AlIn<sub>4</sub>CuSe<sub>8</sub> (P-42m) by AM05 (remark: doubtful: it includes the strain energy of another functional's geometry) → energy of formation -0.52 eV/atom
Zn<sub>5</sub>Pd<sub>4</sub>Rh (P4/mmm), Al incorporated on the Zn sublattice (site 1 of 3), 1 in every 20 substituted by PBEsol → substitution energy -0.71 eV
YLaCa<sub>2</sub> (P4mm) by PBEsol → elastic Debye temperature 197.0 K
NbSiSb (P4/nmm), (100) surface, 3.6 Å film by r2SCAN+SOC → work function 4.39 eV